At the r2SCAN+rVV10 level, Na2LiTaSe4 (P-42m) shows a conduction-band effective mass of 2.00 mₑ.
According to r2SCAN+rVV10, tetragonal RbKSrCl₄ (I4mm) has a conduction-band effective mass of 0.48 mₑ.